Calculated properties

According to HSE03, the S$_{\mathrm{O}}$ defect (4-fold site) in BaCa$_{2}$MgSi$_{2}$O$_{8}$ (space group P-3, no. 147) (12.5% S doping) has a calculated largest energy gap near the Fermi level of 5.586 eV and a calculated ε(lowest unoccupied) − ε(highest occupied) of 5.586 eV.
At the SevenNet-0 (machine-learned potential) level, the (11-20) surface of Mg2Pd4In3 (space group P-3m1) (6.8 Å film) shows an E$_{surf}$ of 0.70 J/m^2.
At the HSE06+D3 level, a 2D form of TaOI$_{2}$ (space group C2/m, no. 12) (thickness of 2 layers) shows a CBM depth below vacuum of 3.82 eV.
At the HSE06@PBE level, the (11-20) surface plane of AgF$_{2}$H (space group R-3m, no. 166) (3.7 Å thin film) shows an ionization potential (IP) of 8.00 eV.
According to vdW-DF3-opt2, ZnAl4As4Se (space group R3m) (remark: doubtful) has an electron effective mass m* of 0.11 m₀.
At the r2SCAN level, Hf$_{4}$MoC$_{5}$ (space group R-3m, no. 166) shows a lattice constant a of 3.237 Å and a unit cell dimension c of 39.65 Å.
At the DD-r2SCANH level, the neutral Va$_{\mathrm{Te}}$ defect (site 2 of 5) in Mg$_{2}$Cd$_{4}$SeTe$_{5}$ (space group Pmm2, no. 25) (simulation box of 24 atoms) shows a calculated largest energy gap near the Fermi level of 2.153 eV and a calculated ε(lowest unoccupied) − ε(highest occupied) of 2.153 eV.
At the mTASK level, the (100) surface plane of BeCdSe$_{2}$ (space group Pmn2$_{1}$, no. 31) (9.7 Å thin film) shows a CBM depth below vacuum of 2.54 eV.
At the HSE06 level, the neutral Ar$_{\mathrm{i}}$ defect in Sc$_{2}$AsSe (space group P4/mmm, no. 123) (relative to the pure elements, supercell of 32 atoms) (remark: doubtful: it includes the strain energy of another functional's geometry) shows an E$_{form}$ of 8.03 eV.
At the r2SCAN+D3(BJ)+SOC level, the N$_{\mathrm{C}}$ defect (site 2 of 5) in TiSi$_{3}$TaC$_{5}$ (space group P3m1, no. 156) (1/20 substitution) shows a substitution energy of -1.48 eV.
At the CAM-B3LYP level, the P$_{\mathrm{O}}$ defect in CsRbSn$_{2}$O$_{3}$ (space group R-3m, no. 166) (1/12 substitution) (remark: doubtful) shows a calculated largest energy gap near the Fermi level of 3.179 eV, a calculated ε(lowest unoccupied) − ε(highest occupied) of 3.179 eV and a total magnetic moment per cell of 1 Bohr magnetons.
At the HSE06 level, the (001) surface plane of TaNb$_{6}$Mo$_{2}$ (space group C2/m, no. 12) (9.2 Å thin film) shows a work function Φ of 3.65 eV.
According to r2SCAN, ordered Zn$_{0.125}$Cd$_{0.125}$Hg$_{0.75}$Te (space group Pm, no. 6) has a ρ$_{calc}$ of 7.204 g/cm³, a mean distance to the closest neighbouring atom of 2.784 Å, a lattice constant a of 7.560 Å, a unit cell dimension b of 9.201 Å, a unit cell dimension c of 7.960 Å and a lattice parameter β (conventional cell) of 90.01 degrees.
According to PBEsol, La4Ni3O8 (space group I4/mmm) has a spin polarization ratio near the Fermi energy of -15.20 % and a maximum spin magnetic moment on a single atom of 0.286 Bohr magnetons.
According to PBEsol, the Au$_{\mathrm{Nb}}$ defect (11-fold site) in Nb$_{5}$Si$_{3}$ (space group Fmmm, no. 69) (1/20 substitution) has a mean density of states in a window of roughly ±0.4 eV centred on E$_{F}$ of 0.429 states/eV per atom.
At the r2SCAN level, the (100) surface of Ca2ZnNAs (space group P21/m) (6.3 Å film) shows a calculated band gap E$_{g}$ of 0.69 eV.
According to HSE06, the (101) surface plane of PdAg$_{4}$Zn$_{5}$ (space group P4/mmm, no. 123) (6.0 Å thin film) has a calculated band gap E$_{g}$ of 0.00 eV.
According to PBEsol, the (10-10) surface plane of ZrTiGe (space group P-62m, no. 189) (12.2 Å thin film) has a work function Φ of 3.70 eV.
At the r2SCAN level, NbMoAs$_{4}$ (space group P2/m, no. 10) shows a formation energy per atom of -0.44 eV atom⁻¹.
At the r2SCAN level, the (100) surface plane of SrSeO$_{3}$ (space group Pnma, no. 62) (6.2 Å thin film) shows a calculated band gap E$_{g}$ of 4.94 eV.
At the HSE06 level, the neutral Va$_{\mathrm{Cd}}$ defect (site 2 of 4) in ordered CdS$_{0.75}$Se$_{0.25}$ (space group Pm, no. 6) (simulation box of 32 atoms) shows a calculated largest energy gap near the Fermi level of 2.056 eV and a calculated ε(lowest unoccupied) − ε(highest occupied) of 0.000 eV.
According to MACE-MPA-0 (machine-learned potential), Ti$_{6}$V$_{6}$CrCu$_{2}$ (space group Fmmm, no. 69) has a V/N of 14.4 Å3/atom.
At the HISS level, HfWAg (space group P4/nmm) shows a mean density of states in a window of roughly ±0.4 eV centred on E$_{F}$ of 0.328 states/eV per atom.
According to PBEsol, the (110) surface of CrMn2C (space group Cmcm) (5.1 Å film) (remark: doubtful) has a mean density of states in a window of roughly ±0.2 eV centred on E$_{F}$ of 0.826 states/eV per atom, a spin polarization ratio near the Fermi energy of 1.77 % and a maximum spin magnetic moment on a single atom of 3.106 Bohr magnetons.
According to HISS, the (101) surface of VW4Si3 (space group I4/mcm) (10.7 Å film) (remark: doubtful: it includes the strain energy of another functional's geometry) has an E$_{surf}$ of 2.73 J/m^2.
At the PBEsol level, EuPt$_{2}$Si$_{2}$ (space group Fmmm, no. 69) shows a lattice constant a of 5.596 Å, a unit cell dimension b of 6.220 Å and a unit cell dimension c of 9.962 Å.
At the HSE06 level, the (11-20) surface of BaSrPtSi (space group R3m) (8.5 Å film) shows a mean density of states in a window of roughly ±0.2 eV centred on E$_{F}$ of 0.725 states/eV per atom.
According to LDA, the Mn$_{\mathrm{Mg}}$ defect in Mg$_{2}$C$_{3}$ (space group Pnnm, no. 58) (1/16 substitution) has a total magnetic moment per cell of 5.001 Bohr magnetons and a maximum spin magnetic moment on a single atom of 3.969 Bohr magnetons.
According to r2SCAN, the (100) surface plane of FePdNi$_{4}$ (space group C2/m, no. 12) (7.5 Å thin film) has a magnetic moment per atom of 1.07 μB per atom.
According to TM, Zr$_{3}$Se$_{4}$ (space group P-1, no. 2) has a mean density of states in a window of roughly ±0.4 eV centred on E$_{F}$ of 0.583 states/eV per atom.
At the TM level, the (311) surface plane of Ag (space group Fm-3m, no. 225) (12.2 Å thin film) shows a mean density of states in a window of roughly ±0.2 eV centred on E$_{F}$ of 0.275 states/eV per atom.
According to HISS, Fe25Ir2 (space group Immm) (close pair) (remark: doubtful: it includes the strain energy of another functional's geometry) has an E(pair) − E(isolated defects) of 0.106 eV.